Calculated properties

[r2SCAN with half a core hole] non-crystalline In-Ga oxide of metal composition In:Ga = 1:2, O atom (of a hydroxyl; neighbours Ga at 1.85 Å (which has 4 O), In at 2.20 Å (6 O); H at 1.003 Å; 1.0 Å from the defect) at interstitial H (charge +1; as a hydroxyl; nearest metals Ga at 2.4 Å, Ga at 2.5 Å, In at 2.6 Å, Ga at 2.9 Å and In at 3.3 Å), broadened by 1 eV, energy scale aligned to the experimental peak of ZnO (remark: such values missed their lab check; a learned potential made the glass; includes a lasting rearrangement of the glass): onset of the O K-edge absorption (where the cross-section reaches 0.25 Mb) = 533.50 eV, centroid of the O K-edge absorption (over 528 to 548 eV) = 540.32 eV, peak energy of the O K-edge absorption (1st of 4 peaks) = 535.0 eV, peak energy of the O K-edge absorption (2nd of 4 peaks) = 538.5 eV, peak energy of the O K-edge absorption (3rd of 4 peaks) = 540.6 eV, peak energy of the O K-edge absorption (4th of 4 peaks) = 543.0 eV
[LAK with a full core hole on r2SCAN geometries] amorphous oxide with a metal composition of In:Ga:Zn = 3:2:1, O atom (neighbours In at 2.06 Å (which has 5 O), In at 2.07 Å (6 O), In at 2.14 Å (6 O)), undefected host, quenched structure no. 5, broadening width 1 eV, energies corrected to reproduce the experimental peak in ZnO (remark: such values missed their lab check; a learned potential made the glass): onset of the O K-edge absorption (where the cross-section reaches 0.25 Mb) = 531.35 eV, centroid of the O K-edge absorption (over 528 to 548 eV) = 538.42 eV, peak energy of the O K-edge absorption (1st of 3 peaks) = 532.9 eV, peak energy of the O K-edge absorption (2nd of 3 peaks) = 537.7 eV, peak energy of the O K-edge absorption (3rd of 3 peaks) = 541.0 eV
[r2SCAN with a full core hole] amorphous InGaZnO4 of low density (4.75 g/cm³), O atom (of a hydroxyl; neighbours Zn at 1.91 Å (which has 3 O), Ga at 1.95 Å (4 O); H at 0.972 Å; 0.97 Å from the defect) at interstitial H (charge +1; as a hydroxyl; nearest metals Zn at 2.4 Å, Ga at 2.5 Å, Zn at 2.7 Å, Zn at 3.3 Å and Zn at 3.3 Å), 1 eV broadening, energy scale calibrated to ZnO's measured peak (remark: such values missed their lab check; a learned potential made the glass; includes a lasting rearrangement of the glass): onset of the O K-edge absorption (where the cross-section reaches 0.25 Mb) = 533.70 eV, centroid of the O K-edge absorption (over 528 to 548 eV) = 539.33 eV, peak energy of the O K-edge absorption (1st of 2 peaks) = 536.6 eV, peak energy of the O K-edge absorption (2nd of 2 peaks) = 544.7 eV
[r2SCAN with half a core hole] glassy In2O3, O atom (neighbours In at 2.16 Å (which has 6 O), In at 2.17 Å (6 O), In at 2.29 Å (6 O), In at 2.32 Å (6 O), In at 2.53 Å (6 O)), undefected host, quenched structure no. 5, broadening width 1 eV, energies corrected to reproduce the experimental peak in ZnO (remark: such values missed their lab check; a learned potential made the glass): onset of the O K-edge absorption (where the cross-section reaches 0.25 Mb) = 531.46 eV, centroid of the O K-edge absorption (over 528 to 548 eV) = 538.42 eV, peak energy of the O K-edge absorption (1st of 2 peaks) = 533.6 eV, peak energy of the O K-edge absorption (2nd of 2 peaks) = 538.9 eV
[r2SCAN with half a core hole] amorphous In-Ga oxide (In:Ga = 2:1), O atom (neighbours Ga at 2.10 Å (which has 5 O), In at 2.13 Å (6 O), In at 2.15 Å (6 O), In at 2.22 Å (6 O)), defect-free, quenched sample 5, 1 eV broadening, energy scale calibrated to ZnO's measured peak (remark: such values missed their lab check; a learned potential made the glass): onset of the O K-edge absorption (where the cross-section reaches 0.25 Mb) = 531.83 eV, centroid of the O K-edge absorption (over 528 to 548 eV) = 538.66 eV, peak energy of the O K-edge absorption (1st of 4 peaks) = 533.9 eV, peak energy of the O K-edge absorption (2nd of 4 peaks) = 536.5 eV, peak energy of the O K-edge absorption (3rd of 4 peaks) = 539.6 eV, peak energy of the O K-edge absorption (4th of 4 peaks) = 546.1 eV
[r2SCAN with a full core hole] non-crystalline Ga-Zn oxide of metal composition Ga:Zn = 1:5, O atom (of a hydroxyl; neighbours Zn at 1.97 Å (which has 4 O), Zn at 2.04 Å (4 O), Zn at 2.12 Å (5 O); H at 0.987 Å; 0.99 Å from the defect) at interstitial H (charge +1; as a hydroxyl; nearest metals Zn at 2.4 Å, Zn at 2.4 Å, Zn at 2.5 Å, Zn at 2.5 Å and Zn at 2.7 Å), broadened by 1 eV, energy scale aligned to the experimental peak of ZnO (remark: such values missed their lab check; a learned potential made the glass): onset of the O K-edge absorption (where the cross-section reaches 0.25 Mb) = 533.78 eV, centroid of the O K-edge absorption (over 528 to 548 eV) = 539.45 eV, peak energy of the O K-edge absorption (the only peak) = 538.1 eV
[LAK with a full core hole on r2SCAN geometries] amorphous In-Zn oxide (In:Zn = 2:1), mean spectrum of 8 random O atoms, defect-free, quenched sample 5, 1 eV broadening, energy scale calibrated to ZnO's measured peak (remark: such values missed their lab check; a learned potential made the glass): onset of the O K-edge absorption (where the cross-section reaches 0.25 Mb) = 531.37 eV, centroid of the O K-edge absorption (over 528 to 548 eV) = 538.22 eV, peak energy of the O K-edge absorption (the only peak) = 533.5 eV
[r2SCAN with a full core hole] amorphous Ga2O3, O atom (neighbours Ga at 1.84 Å (which has 4 O), Ga at 1.88 Å (5 O), Ga at 1.95 Å (6 O)), defect-free, quenched sample 6, 1 eV broadening, energy scale calibrated to ZnO's measured peak (remark: such values missed their lab check; a learned potential made the glass): onset of the O K-edge absorption (where the cross-section reaches 0.25 Mb) = 533.03 eV, centroid of the O K-edge absorption (over 528 to 548 eV) = 538.93 eV, peak energy of the O K-edge absorption (1st of 2 peaks) = 535.0 eV, peak energy of the O K-edge absorption (2nd of 2 peaks) = 538.2 eV
[r2SCAN with half a core hole] non-crystalline In-Zn oxide of metal composition In:Zn = 1:5, O atom (neighbours Zn at 1.94 Å (which has 4 O), Zn at 1.95 Å (4 O), In at 2.11 Å (5 O); 3.9 Å from the defect) at an O vacancy (charge 0; the missing O was bonded to 1 In and 3 Zn; nearest metals Zn at 1.6 Å, Zn at 2.1 Å, Zn at 2.3 Å, In at 2.6 Å and Zn at 3.3 Å), broadened by 1 eV, energy scale aligned to the experimental peak of ZnO (remark: such values missed their lab check; a learned potential made the glass): onset of the O K-edge absorption (where the cross-section reaches 0.25 Mb) = 530.78 eV, centroid of the O K-edge absorption (over 528 to 548 eV) = 538.55 eV, peak energy of the O K-edge absorption (1st of 3 peaks) = 534.4 eV, peak energy of the O K-edge absorption (2nd of 3 peaks) = 538.0 eV, peak energy of the O K-edge absorption (3rd of 3 peaks) = 543.0 eV